Simulation summary

With r²SCAN, we obtain for Ag5AuSn (No. 15) a resistivity–mean free path product along the worst axis of 17.4 ×10⁻¹⁶ Ω m².